Calculations on interstitial H in amorphous In-Ga-Zn oxide (In:Ga:Zn = 1:1:4) (156-atom sample no. 1, Fermi level at the conduction band minimum, against ½H2) with HISS (remark: a learned potential made the glass; not checked against measurements) yield a most-stable-site formation energy (charge -1, only hydridic H counted at -1) of 0.39 eV and an E_form at the most stable site (OH beside 2 trapped e⁻, q = -1) of -0.14 eV.